compound	symmetry	method	shear modulus [GPa]	E [GPa]
PbTlBr3	No. 148	r²SCAN+rVV10	2	5
Na3BS3 (sodium orthothioborate)	No. 167	DFT-PBE	6.2	17